Simulation summary

| Crystal | Space group | Case | Theory | Electronic density of states near the Fermi level (within about 0.2 eV) [states/eV per atom] |
|---|---|---|---|---|
| NbWSe4 | Cm, No. 8 | free-standing 2D crystal, 2-layer slab | r2SCAN+SOC | 0.492 |
| AlCu | P4/mmm | (110) surface, 9.8 Å film | PBE | 0.379 |